Calculated properties

compound, space group, case, functional, remark, result
gaseous MoMe, -, name: methylmolybdenum, B2GP-PLYP-D3(BJ)//ωB97X-D3(BJ), not checked against measurements; spin-contaminated, vertical electron affinity 0.43 eV; adiabatic electron affinity 0.45 eV; anion vertical detachment energy 0.44 eV
NiCp2 adsorbed on Ni(111), -, -, r2SCAN+rVV10//rev-vdW-DF2, the same calculation in rev-vdW-DF2 missed its lab check, "adsorption energy (negative if bound) -1.64 eV; formation energy (against Ni(s), CH4(g) and H2(g)) 12.43 eV"
Rh7Lu4Ge6, Im-3m, DFT-r2SCAN optimised crystal structure, r2SCAN+SOC, -, product ρλ of resistivity and mean free path (constant mean free path) 23.3 ×10⁻¹⁶ Ω m²
α-cristobalite SiO2(101) surface with 4.9 single silanol groups/nm², -, "reaction O-SiH2(NEt2)* + OH → O-SiH(NEt2)* + H2O (hydrogen abstraction by a radical; following O-H* + SiH2(NEt2)2 → O-SiH2(NEt2)* + HNEt2; the grafted Si is bonded to one O of the surface), lateral cell size 1.63 nm²", HSE06-D3(BJ)//r2SCAN+rVV10 with a ωB97M-V cluster correction, not checked against measurements, "reaction energy (from the separated reactants to the separated products) -1.10 eV; reaction energy (from the separated reactants to the adsorbed products, before desorption) -1.67 eV; desorption energy of the gaseous product 0.57 eV"